Simulation summary

reaction Al(N(CH3)2)3* → Al(N(CH3)2)2* + N(CH3)2* on Al/Sc-terminated Al3Sc(111) precovered with 3.4 N(CH3)2 per nm², 2.03 nm² surface supercell / harmonic transition-state theory on RPBE//rev-vdW-DF2 (remark: the layer rearranges into a higher form than its reference, and a lower one may exist; may be too fast, as any rise to the separated fragments isn't counted; the reactant is unbound in this method, so this means little) / log10 of the rate constant of the forward reaction in s⁻¹ at 200 °C -15.9 / log10 of the rate constant of the forward reaction in s⁻¹ at 300 °C -11.4 / log10 of the rate constant of the forward reaction in s⁻¹ at 400 °C -8.3
pristine TiN(100), ordered monolayer of the carboxylic acid C12H22O2 (R-COOH → RCOO* + ½ H2, R = undec-10-enyl) / r2SCAN+rVV10 on rev-vdW-DF2 geometries (remark: not checked against measurements; a small difference, which magnifies errors) / ΔE per added molecule (3.20 → 3.74 molecules/nm², ΔE < 0 favorable) -4.3 eV / ΔE per added molecule (3.74 → 4.48 molecules/nm², ΔE < 0 favorable) -3.4 eV
the aqueous cleavage of the Si-Ge bond of Si(OH)F2-GeH3 (a cluster model of SiGe) by HF2⁻, 3 further explicit waters, etchant at 1 mol/L, associative path / ωB97M-V/C-PCM//B3LYP-D4 (remark: this method missed its lab check; the change with temperature is unreliable; ωB97M-V's barriers for Ge and SiGe are far above those from measured etch rates) / log₁₀(k_TST/s⁻¹) per bond (80 °C, [etchant] = 1 M) 5.8
cubic AlOs [Pm-3m, no. 221], Rh_Al / PBEsol on r2SCAN geometries (remark: not checked against measurements) / solution energy of Rh relative to bulk Rh and bulk Al 1.91 eV
diamond-cubic Ge [Fd-3m], S on Ge's site next to interstitial O, at the measured lattice, charge +2, Cs symmetry, local vibrational mode: the 3rd highest of 3 / GGA-PBEsol / ω_harm (64-site cell, 1 k-point) 302 cm^-1
wurtzite GaN [P63mc, no. 186], Ca_Ga–Va_N, charge +1, spin 1/2, about Cs symmetry, nucleus: Ga with 4 N at 1.93 to 2.03 Å, 6.27 Å from the atom with the most spin / HSE06 hybrid DFT (remark: rough, as it's sensitive to the k-mesh; the isotropic part lacks core polarization) / ⁶⁹Ga A-tensor eigenvalue of least magnitude 11.5 MHz / intermediate-magnitude principal value of the ⁶⁹Ga hyperfine tensor 11.7 MHz / ⁶⁹Ga principal hyperfine coupling constant (largest in magnitude) 14.5 MHz
the gas-phase ion-pair formation e⁻ + NbCl4(OiPr) → NbCl4⁻ + OiPr⁺ (rearranged) + e⁻ / B2GP-PLYP-D3(BJ)//ωB97X-D3(BJ) (remark: not checked against measurements) / thermodynamic energy threshold E_thr at 0 K 6.76 eV
edge-site SiF2-Si bond of a Si10 cluster model of H-terminated Si(100), oxidized in water by a CH3CO3H + HF mixture, nonconcerted oxidation, 3 additional explicit H₂O, 1 M preformed etchant complex / ωB97M-V/C-PCM//B3LYP-D4 (remark: this method missed its lab check; the change with temperature is unreliable) / common logarithm of the transition-state theory (TST) rate per bond per second with 1 molar pre-associated etchant at 80 °C 0.7
stibnite Sb2S3 [Pnma], W on Sb's site, on the 4c site with 5 S neighbours at a mean 2.70 Å / DD-RSH-CAM / shortest W–S bond length, q = 0 2.42 Å / off-center distance of the W dopant, charge state 0 0.27 Å / shortest W–S bond length, q = -2 2.43 Å / off-center distance of the W dopant, charge state -2 0.28 Å
monoclinic ZrO2 [P21/c, no. 14], Ga_Zr–Hf_Zr, charge -1, atom: Hf with 7 O at 2.04 to 2.25 Å, part of the defect / HSE06 ΔSCF on r2SCAN geometries (remark: such values missed their lab check, which had only other elements; the frozen core may make Hf's shifts 10 to 20% too large) / Hf 4f core-level shift with respect to Hf_Zr in the 0 charge state -0.27 eV
amorphous Ga-Zn mixed oxide with a molar Ga-to-Zn ratio of 5:1, O atom (bonded to 3 Ga at 1.84 to 1.94 Å), pristine, quenched model 5 / r2SCAN meta-GGA (remark: such values missed their lab check; a learned potential made the glass) / oxygen-17 quadrupolar coupling C_Q 5.43 MHz / quadrupole asymmetry parameter η 0.41
rutile SnO2 [P42/mnm, no. 136], Fe_i, defect conc. 1E20/cm3, q = +2, 4 unpaired e⁻, directional avg., excl. free-carrier scattering / r2SCAN + T-matrix and Boltzmann transport (remark: this method missed its lab check on dopants that give free carriers; the defect's scattering is probably a little low; leaves out scattering by the defect's spin or reorientation) / κ_L (300 K, massless defect, IFC perturbation only) 31.7 W m-1 K-1
β-Si3N4(0001) surface with 6.0 OH groups and 6.0 NH groups per nm², etch step (*N)2(*NH)Si(OH) + HF(g) + NH3(g) → (*N)2(*NH)SiF + H2O(g) + NH3(g) (HF replacing OH, with NH3 as the proton's relay), 1.50 nm² supercell / r2SCAN+rVV10 (remark: the surface is metastable, as it has a lower form) / length of the newly formed Si–F bond in the product 1.60 Å
reaction Mo((CH3)3CN)2(N(CH3)2)2* → Mo((CH3)3CN)(N(CH3)2)2* + (CH3)3CN* on Mo(321) precovered with 3.0 N(CH3)2 per nm², 1.67 nm² surface supercell / harmonic transition-state theory on rev-vdW-DF2 (remark: this method missed its lab check on clean surfaces' barriers; the saddle has no imaginary mode on a rigid slab; any barrier to entering the layer is left out; may be too fast, as any rise to the separated fragments isn't counted) / log₁₀ of the reaction probability per gas-surface collision at 300 °C, without blocking by the layer -20.6
the reaction Ru(EtCp)(dmpd)* → Ru(CH3C(CH2)CHC(CH2)CH2)(EtCp)* + H* on Ru(10-15) precovered with 1.2 dmpd per nm², 1.69 nm² cell, dmpd: 2,4-dimethylpentadienyl / RPBE//rev-vdW-DF2 (remark: the reactant is unbound in this method, so this means little) / reaction barrier measured from the adsorbed reactant 0.91 eV
interstitial metal atom, Al, in a-SiN:H with hydrogen concentration of 20 at.%, net charge 0, mean of per-cell minimum-energy sites / r2SCAN+rVV10 on r2SCAN geometries (remark: not checked against measurements; the glass is a bond-switching model; an electronic state is unsure; the guest binds to a flaw of the glass in some cells) / solution energy referenced to bulk Al -0.08 eV
α-cristobalite SiO2(101) with a single-silanol density of 4.9 nm⁻², band of the Si-O stretch of OH bonded to Si (mixed with the bend of OH bonded to Si; motion of the slab's own bonds; 5 modes per cell) at the reacting site before the step O-H* + Ru(EtCp)(dmpd) → O-Ru(dmpd)* + EtCpH (dmpd = 2,4-dimethylpentadienyl), 1.6 nm² supercell / GGA-PBEsol (remark: such values missed their lab check in r2SCAN+rVV10) / harmonic band position averaged over modes with intensities as weights 905 cm^-1
amorphous In-Ga mixed oxide with a molar In-to-Ga ratio of 1:2, In atom (bonded to 5 O; 3.30 Å from the defect) at interstitial H (charge +1; as a hydroxyl; nearest metals Ga at 2.3 Å, In at 2.7 Å, Ga at 3.1 Å, In at 3.3 Å and Ga at 3.3 Å) / LAK on r2SCAN geometries (remark: such values missed their lab check, which had only other elements; a learned potential made the glass) / C_Q(¹¹⁵In) 237 MHz
amorphous In-Zn mixed oxide with a molar In-to-Zn ratio of 1:2, Zn atom (neighbours O at 1.94, 1.96 and 2.01 Å; H at 1.66 Å; nearest metal Zn at 2.58 Å; 1.66 Å from the defect) at interstitial H (charge -1; as H on metal; nearest metals Zn at 1.7 Å, Zn at 1.7 Å, Zn at 2.6 Å, Zn at 2.7 Å and Zn at 2.9 Å) / r2SCAN meta-GGA (remark: not checked against measurements; a learned potential made the glass; usually not the lowest form at this charge; includes a lasting rearrangement of the glass; without the cell's charged background, about 0.2 eV higher per unit of positive charge; with the core hole its sign may differ) / initial-state Zn 1s core-level binding energy shift relative to the Zn average in the defect-free film 0.46 eV / ΔE_B(Zn 1s, initial state) with respect to the same site in the defect-free cell 0.30 eV
an adlayer of atomic O on Al/Ru-terminated RuAl(110), 1.01 nm² cell / rev-vdW-DF2 (remark: not checked against measurements; the surface itself rearranges; lies above a mixture of thinner and denser layers in rev-vdW-DF2; may be far too high, as forms that rebuild the surface were set aside) / E_f per adsorbate at 13.8 nm⁻² (average, referenced to O2(g)) -2.97 eV
SiH2Cl2(ad) → SiHCl2(ad) + H(ad) on Ni/Si-terminated NiSi(111) precovered with CO at 8.6 × 10¹⁴ cm⁻², 1.16 nm² surface supercell / RPBE//rev-vdW-DF2 (remark: the layer rearranges into a higher form than its reference, and a lower one may exist; the surface itself rearranges; the barrier may be too high, as the path starts above the reactants' lowest state) / E_a of the reverse step, with the products adsorbed apart as the reference 1.68 eV
amorphous Ga-Zn mixed oxide with a molar Ga-to-Zn ratio of 2:1, Ga atom (bonded to 4 O; 2.53 Å from the defect) at interstitial H (charge -1; as H on metal; nearest metals Ga at 1.6 Å, Ga at 2.0 Å, Ga at 2.5 Å, Ga at 3.1 Å and Zn at 3.4 Å) / r2SCAN meta-GGA (remark: not checked against measurements; a learned potential made the glass; usually not the lowest form at this charge; without the cell's charged background, about 0.2 eV higher per unit of positive charge; with the core hole its sign may differ) / initial-state Ga 1s core-level binding energy shift relative to the Ga average in the defect-free film 0.61 eV / ΔE_B(Ga 1s, initial state) with respect to the same site in the defect-free cell 0.00 eV
the aqueous cleavage of the Si-O bond of Si(C(CH3)3)(CH3)2-OSiH3 (a cluster model of a silylated oxide or low-k film) by F⁻, 3 further explicit waters, etchant at 1 mol/L, associative path / ωB97M-V/C-PCM//B3LYP-D4 (remark: this method missed its lab check; the change with temperature is unreliable) / log₁₀(k_TST/s⁻¹) per bond (80 °C, [etchant] = 1 M) -4.3
F-terminated monoclinic HfO2(001) (7.6 bridging F/nm²), surface O atom (bonded to H and 2 Hf; 0.2 Å below the adsorbate-free surface's top heavy atom) beside reacted HCl (split into Cl (on Hf) and H (on O)), 0.95 nm⁻² coverage / r2SCAN+rVV10 (remark: one of several forms of this termination; the surface is metastable, as it has a lower form; other products may be lower) / bonded O–H distance 0.97 Å / shortest O–Hf bond length 2.08 Å / d_max(O–Hf) 2.12 Å
Pca2₁ Hf0.75Zr0.25O2 with 6.25% Ti on the cation sites, relaxed lattice parameters and positions (zero stress), one Hf23Zr7Ti2O64 SQS, no configurational averaging / r2SCAN+rVV10 / average dynamical charge of Ti, Born (transverse) 5.21 e / average dynamical charge of Hf, Born (transverse) 5.25 e / average dynamical charge of Zr, Born (transverse) 5.33 e / average dynamical charge of O, Born (transverse) -2.63 e
amorphous In-Ga-Zn oxide (In:Ga:Zn = 2:3:1), O atom (bonded to 1 In and 2 Ga; 3.14 Å from the defect) at an O vacancy (charge +2; the missing O was bonded to 1 In, 2 Ga and 1 Zn; nearest metals In at 2.0 Å, Ga at 2.0 Å, Zn at 2.2 Å, Ga at 2.4 Å and Ga at 3.4 Å) / r2SCAN meta-GGA (remark: not checked against measurements; a learned potential made the glass; includes a lasting rearrangement of the glass; without the cell's charged background, about 0.2 eV higher per unit of positive charge; with the core hole its sign may differ) / initial-state O 1s core-level binding energy shift relative to the O average in the defect-free film 0.27 eV / ΔE_B(O 1s, initial state) with respect to the same site in the defect-free cell 0.65 eV
amorphous Ga-Zn mixed oxide with a molar Ga-to-Zn ratio of 1:2, O atom (bonded to 1 Ga and 3 Zn; 3.79 Å from the defect) at interstitial H (charge -1; as a hydroxyl; nearest metals Zn at 2.3 Å, Zn at 2.4 Å, Zn at 2.6 Å, Zn at 2.7 Å and Ga at 3.0 Å) / HSE06 on r2SCAN geometries (remark: such values missed their lab check; a learned potential made the glass; metals trap two of the electrons, and in HSE06 such forms are almost never as stable as charge +1; includes a lasting rearrangement of the glass) / oxygen-17 quadrupolar coupling C_Q 1.97 MHz
ceria (CeO2), Co_i / r2SCAN with HSE06 band edges (remark: a lower state may be missing) / zero-phonon line for hole capture in charge state +1 2.68 eV / relaxation energy E_rel (hole capture, initial charge +1) 0.53 eV / mean phonon energy ħω for hole capture at q = +1 37 meV / lower limit of the Huang-Rhys parameter for hole capture at q = +1 14.2 / classical activation energy for non-radiative capture of a hole by the defect with charge +1 2.18 eV / emission FWHM at 300 K for hole capture in charge state +1 0.42 eV
amorphous In-Ga mixed oxide with a molar In-to-Ga ratio of 2:1, In atom (bonded to 5 O; 2.63 Å from the defect) at interstitial H (charge -1; as a hydroxyl; nearest metals In at 2.6 Å, In at 2.6 Å, In at 2.8 Å, In at 2.9 Å and In at 3.3 Å) / r2SCAN meta-GGA (remark: not checked against measurements; a learned potential made the glass; metals trap two of the electrons, and in HSE06 such forms are almost never as stable as charge +1; without the cell's charged background, about 0.2 eV higher per unit of positive charge; with the core hole its sign may differ) / initial-state In 1s core-level binding energy shift relative to the In average in the defect-free film -0.41 eV / ΔE_B(In 1s, initial state) with respect to the same site in the defect-free cell 0.48 eV
cubic AlRh [Pm-3m, no. 221], Li_Rh, chemical potentials bounded by the elemental phases or spontaneous vacancy formation, competing compounds not considered / optB86b-vdW on r2SCAN geometries (remark: not checked against measurements) / solution energy of Li under Rh-rich conditions, relative to bulk Li 1.49 eV / solution energy of Li under Al-rich conditions, relative to bulk Li -0.24 eV
pre-reaction complex of the gas-phase ligand exchange PtHCl(CO)2 + BH3 → PtH2(CO)2 + BH2Cl, total electron spin 0 / ωB97X-D3(BJ) / B–Cl distance (bond formed in the reaction) 2.09 Å / MBO(B–Cl) for the bond formed during the reaction 0.57
gaseous Y(NEtMe)2(OH), name: bis(ethylmethylamido)(hydroxo)yttrium / ωB97M-V//ωB97X-D3(BJ) / energy of the rearranged cation relative to the cation at the neutral geometry -0.71 eV / E(anion, optimized) − E(anion, neutral geometry) -0.20 eV